GGA-PBEsol predicts that the [001] step on the (110) surface of Ru-Al compound RuAl (space group Pm$\bar{3}$m, No. 221) (unreconstructed, one layer high, from the vicinal (430) surface with terraces 14.7 Å wide, lowest-energy edge termination in PBEsol at midway chemical potentials, whose least coordinated atom is Al with 8 neighbours, with 0.5 more Al atoms per period than the crystal and its terraces would have, for the Al atom with 8 neighbours within 3.09 Å) has an outward displacement from the bulk position normal to the vicinal surface of -0.10 Å and an average change from bulk in the lengths of bonds to neighboring atoms of -2.1 %. GGA-PBEsol gives the open step along [11-2] on the N-ended (111) surface of TiN (space group Fm-3m) (unreconstructed, one layer high, from the vicinal (153) surface with terraces 4.5 Å wide, second lowest-energy edge termination in PBEsol at midway chemical potentials, whose least coordinated atom is N with 2 neighbours, stoichiometric, for the N atom with 3 neighbours within 2.53 Å) an outward displacement from the bulk position normal to the vicinal surface of -0.15 Å and an average change from bulk in the lengths of bonds to neighboring atoms of -9.3 %. r²SCAN predicts that a (111)-oriented surface of MoSi$_2$ (molybdenum silicide) (space group I4/mmm, No. 139) (C11b structure, 16.3 Å slab, relaxed in the 1×1 cell, cut between atomic planes 0.37 Å apart, with Si outermost on both sides, for the Mo atom 1.64 Å below the outermost atom) has a vertical shift from the bulk lattice site (positive towards the vacuum) of -0.11 Å, an in-plane displacement from the bulk position of 0.03 Å, a QTAIM atomic charge of 0.14 e and a shortest Mo-Si interatomic distance of 2.495 Å.